[r²SCAN ΔSCF on r²SCAN+rVV10 geometries] dimerized Si(100) (2×1) fully covered by OH/H pairs, one per dimer, with the OH groups in line along one side of the row, Si atom (in SiH2; bonded to 2 H, and to 2 O of the surface) of the adsorbed product of the step O-H* + O-SiH2Cl* → (O)2SiH2* + HCl (earlier: SiH2Cl2 binds at O-H and loses Cl as HCl), adsorption density 0.85 nm⁻² (remark: its lab check passed, but had no case like this; the surface is metastable, as it has a lower form; the product may have lower forms): Si 2p3/2 BE (vs. E_vac of the adsorbate-free surface, one-point calibration to experiment) = 106.40 eV, Si 2p3/2 core-level shift with respect to the substrate line = 2.83 eV, initial-state part of BE(Si 2p3/2) − BE(substrate Si 2p3/2) = 0.82 eV, final-state (screening) contribution to the Si 2p3/2 binding energy shift from the substrate line = 2.01 eV
[r²SCAN ΔSCF on r²SCAN+rVV10 geometries] bare Si0.5Ge0.5(100), with buckled dimers (p(2×2)), surface Si atom (bonded to 2 Si and Ge, and to Cl of the adsorbate; 0.7 Å below the adsorbate-free surface's top heavy atom) beside intact adsorbed ZrCl4, coverage 0.82 per nm² (remark: its lab check passed, but had no case like this; one random arrangement of the alloy): Si 2p3/2 BE (vs. E_vac of the adsorbate-free surface, one-point calibration to experiment) = 104.88 eV, Si 2p3/2 core-level shift with respect to the substrate line = 0.67 eV, initial-state part of BE(Si 2p3/2) − BE(substrate Si 2p3/2) = 0.56 eV, final-state (screening) contribution to the Si 2p3/2 binding energy shift from the substrate line = 0.11 eV
[r²SCAN ΔSCF on r²SCAN+rVV10 geometries] surface-hydroxylated m-ZrO2(-111) (4.5 OH_br/nm²), Si atom (bonded to H and 3 C) of intact adsorbed SiHMe3, adsorption density 0.75 nm⁻² (remark: its lab check passed, but had no case like this): Si 2p3/2 BE (vs. E_vac of the adsorbate-free surface, one-point calibration to experiment) = 105.45 eV
[HSE06 ΔSCF on r²SCAN+rVV10 geometries] SiO2(101) (α-cristobalite, 4.9 Cl nm⁻²), surface Si atom (bonded to 3 O, and to C of the adsorbate; 2.3 Å below the adsorbate-free surface's top heavy atom) beside reacted AlMe2Cl (split into CH3AlCl2 (with Cl from the slab, on Cl) and CH3 (on Si)), adsorption density 0.61 nm⁻² (remark: its lab check passed, but had no case like this; other products may be lower): Si 2p3/2 BE (vs. E_vac of the adsorbate-free surface, one-point calibration to experiment) = 108.23 eV, Si 2p3/2 core-level shift with respect to the substrate line = -0.83 eV